First-principles data

Q: What does r²SCAN+U give for Li2CoSi2O6 [Fdd2]?
A: The electron density of states mass is 12 m_e, the effective density of conduction states at 300 K is 1.1e+21 per cm³, the distance to the next conduction band of its spin is 0.00 eV, the hole density of states mass is 19 m_e, the effective density of valence states at 300 K is 2e+21 per cm³ and the distance to the next valence band of its spin is 0.00 eV.

Task: estimate the r²SCAN+U result for SrLa2Fe2O7 [I4mm].
Answer: electron density of states mass 19 m_e, effective density of conduction states at 300 K 2.1e+21 per cm³, distance to the next conduction band of its spin 0.00 eV, hole mass 0.93 m_e, hole density of states mass 4.0 m_e and effective density of valence states at 300 K 2e+20 per cm³

Task: estimate the r2SCAN result for In2Nb3F9 [C2/m].
Answer: electron density of states mass 8.2 m_e, effective density of conduction states at 300 K 5.9e+20 per cm³, distance to the next conduction band 0.01 eV, hole density of states mass 19 m_e, effective density of valence states at 300 K 2e+21 per cm³ and distance to the next valence band 1.00 eV

Task: estimate the r2SCAN result for CeTh2N4 [Pbam].
Answer: electron density of states mass 3.6 m_e, effective density of conduction states at 300 K 1.7e+20 per cm³, distance to the next conduction band 0.00 eV, hole mass 1.6 m_e, hole density of states mass 3.6 m_e and effective density of valence states at 300 K 1.7e+20 per cm³

Task: estimate the r2SCAN result for LiNdP4O12 [C2/c].
Answer: electron density of states mass 0.57 m_e, effective density of conduction states at 300 K 1.1e+19 per cm³, distance to the next conduction band 0.22 eV, hole mass 40 m_e, hole density of states mass 21 m_e and effective density of valence states at 300 K 2.5e+21 per cm³

Q: What does r²SCAN+rVV10 give for Cs2HfCl5F [I4mm]?
A: The electron density of states mass is 4.1 m_e, the effective density of conduction states at 300 K is 2e+20 per cm³, the distance to the next conduction band is 0.39 eV, the hole mass is 2.4 m_e, the hole density of states mass is 4.9 m_e and the effective density of valence states at 300 K is 2.7e+20 per cm³.

Task: estimate the r²SCAN+rVV10 result for Cs2Ce2NpS6 [C2/m].
Answer: electron density of states mass 14 m_e, effective density of conduction states at 300 K 1.3e+21 per cm³, distance to the next conduction band of its spin 0.00 eV, distance to the conduction bottom of the other spin 0.70 eV, hole mass 30 m_e and hole density of states mass 10 m_e

Q: What does r2SCAN give for InHfTaO6 [P-31c]?
A: The electron density of states mass is 1.3 m_e, the effective density of conduction states at 300 K is 3.8e+19 per cm³, the distance to the next conduction band is 0.68 eV, the hole mass is 2.3 m_e, the hole density of states mass is 6.9 m_e and the effective density of valence states at 300 K is 4.6e+20 per cm³.

Q: What does r2SCAN give for NaHgCdF6 [Pc]?
A: The electron density of states mass is 17 m_e, the effective density of conduction states at 300 K is 1.8e+21 per cm³, the distance to the next conduction band of its spin is 0.00 eV, the hole mass is 18 m_e, the hole density of states mass is 12 m_e and the effective density of valence states at 300 K is 1e+21 per cm³.

Task: estimate the r²SCAN+rVV10 result for Sr3CeTh2As6 [C2/m].
Answer: electron density of states mass 18 m_e, effective density of conduction states at 300 K 1.9e+21 per cm³, distance to the next conduction band 0.10 eV, hole mass 0.79 m_e, hole density of states mass 1.3 m_e and effective density of valence states at 300 K 3.7e+19 per cm³

Q: What does r²SCAN+rVV10 give for KTl2YCl6 [P21/c]?
A: The electron density of states mass is 1.9 m_e, the effective density of conduction states at 300 K is 6.4e+19 per cm³, the distance to the next conduction band is 0.00 eV, the hole mass is 3.8 m_e, the hole density of states mass is 5.5 m_e and the effective density of valence states at 300 K is 3.3e+20 per cm³.

Task: estimate the r²SCAN+rVV10 result for C8H14MgN4O8 [P21/c].
Answer: electron density of states mass 20 m_e, effective density of conduction states at 300 K 2.3e+21 per cm³, distance to the next conduction band 0.00 eV, hole mass 27 m_e, hole density of states mass 18 m_e and effective density of valence states at 300 K 2e+21 per cm³

Task: estimate the r2SCAN result for BaNbF6 [P-1].
Answer: electron density of states mass 12 m_e, effective density of conduction states at 300 K 1e+21 per cm³, distance to the next conduction band of its spin 0.01 eV, hole mass 50 m_e, hole density of states mass 27 m_e and effective density of valence states at 300 K 3.5e+21 per cm³

Q: What does r²SCAN+rVV10 give for C12H10Cl2HgN2O4 [P-1]?
A: The electron density of states mass is 5.0 m_e, the effective density of conduction states at 300 K is 2.8e+20 per cm³, the distance to the next conduction band is 0.10 eV, the hole mass is 2.1 m_e, the hole density of states mass is 5.7 m_e and the effective density of valence states at 300 K is 3.4e+20 per cm³.

Q: What does r²SCAN+U give for CrSnF5 [Immm]?
A: The electron density of states mass is 4.8 m_e, the effective density of conduction states at 300 K is 2.6e+20 per cm³, the distance to the next conduction band of its spin is 0.40 eV, the hole mass is 1.3 m_e, the hole density of states mass is 2.7 m_e and the effective density of valence states at 300 K is 1.1e+20 per cm³.

Q: What does r²SCAN+rVV10 give for FrSnBr3 [Pm-3m]?
A: The electron density of states mass is 0.76 m_e, the effective density of conduction states at 300 K is 1.7e+19 per cm³, the distance to the next conduction band is 0.00 eV, the hole mass is 0.057 m_e, the hole density of states mass is 0.050 m_e and the effective density of valence states at 300 K is 2.8e+17 per cm³.

Q: What does r²SCAN+U+rVV10 give for Fe2RhCl8 [Cm]?
A: The electron density of states mass is 16 m_e, the effective density of conduction states at 300 K is 1.5e+21 per cm³, the distance to the next conduction band of its spin is 0.02 eV, the hole mass is 12 m_e, the hole density of states mass is 8.5 m_e and the effective density of valence states at 300 K is 6.2e+20 per cm³.

Q: What does r2SCAN give for Li2P3 [C2/m]?
A: The electron density of states mass is 0.60 m_e, the effective density of conduction states at 300 K is 1.2e+19 per cm³, the distance to the next conduction band is 0.87 eV, the hole mass is 1.3 m_e, the hole density of states mass is 3.0 m_e and the effective density of valence states at 300 K is 1.3e+20 per cm³.

Task: estimate the r²SCAN+U+rVV10 result for VIBr3 [Pmn21].
Answer: electron density of states mass 4.3 m_e, effective density of conduction states at 300 K 2.2e+20 per cm³, distance to the next conduction band of its spin 0.00 eV, distance to the conduction bottom of the other spin 1.20 eV, hole mass 5.1 m_e and hole density of states mass 3.9 m_e

Task: estimate the r2SCAN result for Na2Mg2O3 [P21/c].
Answer: electron density of states mass 0.39 m_e, effective density of conduction states at 300 K 6e+18 per cm³, distance to the next conduction band 3.67 eV, hole mass 3.8 m_e, hole density of states mass 10 m_e and effective density of valence states at 300 K 8.2e+20 per cm³

Task: estimate the r²SCAN+rVV10 result for Tl3IBrF [P21/m].
Answer: electron density of states mass 1.4 m_e, effective density of conduction states at 300 K 4.2e+19 per cm³, distance to the next conduction band 0.09 eV, hole mass 0.93 m_e, hole density of states mass 2.4 m_e and effective density of valence states at 300 K 9.5e+19 per cm³

Task: estimate the r2SCAN result for MgGa2TiO6 [R3].
Answer: electron density of states mass 12 m_e, effective density of conduction states at 300 K 1e+21 per cm³, distance to the next conduction band 0.07 eV, hole mass 3.8 m_e, hole density of states mass 5.4 m_e and effective density of valence states at 300 K 3.1e+20 per cm³

Q: What does r²SCAN+rVV10 give for Rb2BaCdP2 [Pmc21]?
A: The electron density of states mass is 0.19 m_e, the effective density of conduction states at 300 K is 2.1e+18 per cm³, the distance to the next conduction band is 1.18 eV, the hole mass is 0.68 m_e, the hole density of states mass is 1.1 m_e and the effective density of valence states at 300 K is 2.7e+19 per cm³.

Q: What does r2SCAN give for Ca10VO4(PO4)5F2 [Pm]?
A: The electron density of states mass is 26 m_e, the effective density of conduction states at 300 K is 3.3e+21 per cm³, the distance to the next conduction band is 0.02 eV, the hole mass is 21 m_e, the hole density of states mass is 13 m_e and the effective density of valence states at 300 K is 1.1e+21 per cm³.